PbTiO3 (Pm-3m): theory against experiment

Lattice constant a: calculated: DFT (LDA) 3.882 Å | experiment: 3.96 Å (cubic perovskite); 3.964 Å (cubic perovskite, cubic phase); 3.97 Å (cubic); 3.961 Å (cubic perovskite)